DFT results

TiO2(B), [010] axis strained uniaxially by -0.5% | HSE06 | calculated minimum direct band gap: 4.602 eV; vs experiment: unstrained TiO2 (anatase, I41/amd): smallest direct gap = 3.5 eV
Cs3RbNa2Sb2 (P3m1) | HSE06 | calculated minimum direct band gap: 0.937 eV